Simulation summary

## monoclinic In<sub>2</sub>Ga<sub>3</sub>P<sub>5</sub> (C2)
r2SCAN+rVV10 results
ΔH<sub>f</sub>: -0.44 eV per atom

## trigonal ScAl<sub>2</sub>N<sub>3</sub> (P3m1), V<sub>Al</sub> (q = 0) defect (site 1 of 4), 48-atom simulation cell
optPBE-vdW results
remark: doubtful: the moment doesn't fit the electron count, so bands are partly filled on this k-mesh
net magnetic moment of the simulation cell (spin only): 1.201 μ_B
maximum site-projected spin moment: 0.212 μ_B

## monoclinic Al<sub>4</sub>PAsSb<sub>2</sub>(010) surface (Cm), film 6.2 angstroms in thickness
hybrid DFT (HSE06) results
⟨d<sub>NN</sub>⟩: 2.448 angstrom
film thickness measured between the outermost atomic centers: 4.856 angstrom
minimum distance between any two atoms: 2.322 angstrom

## monoclinic CaVAs<sub>2</sub>O<sub>8</sub> (C2/m)
DFT (r2SCAN) results
remark: doubtful: it includes the strain energy of another functional's geometry
ΔH<sub>f</sub>: -2.09 eV per atom

## tetragonal Hf<sub>2</sub>TiCrN<sub>4</sub>(100) surface (I-4m2), film 6.6 angstroms in thickness
DFT (r2SCAN) results
remark: doubtful
spin polarization near the Fermi level: -21.71 %

## triclinic Mg<sub>5</sub>Zn<sub>4</sub>Al<sub>4</sub> (P-1), Al<sub>Zn</sub> (q = 0) defect, 26-atom simulation cell
hybrid DFT (HSE06) results
near-Fermi-level density of states (DOS, window half-width ≈ 0.4 eV): 0.353 states/eV per atom

## tetragonal TiPtAu(110) surface (I4mm), film 9.4 angstroms in thickness
HISS+SOC results
remark: doubtful: it includes the strain energy of another functional's geometry
surface energy σ: 1.71 J m-2

## trigonal Ge<sub>3</sub>SSe<sub>5</sub> (P31m)
rev-vdW-DF2 results
ΔH<sub>f</sub>: -0.15 eV per atom